Calculated properties

formula & system & method & remark & IR intensity loss per cell (equivalent single line of the same peak height) [km/mol] \\
\hline
SiO$_2$(101) (α-cristobalite, 4.9 single silanols/nm²) & loss peak (mostly the O-H stretch of weakly hydrogen-bonded OH bonded to Si; the lower in wavenumber of 2 such) in the infrared difference spectrum (after less before, reacting groups only, field normal to the surface, 20 cm-1 line width) of the step O-H* + RuCpEt(CO)2 → O-Ru(C5H5)(CO)2* + C2H6, 1.6 nm² per periodic cell & r2SCAN+rVV10 & not checked against measurements; the product may have lower forms & 71 \\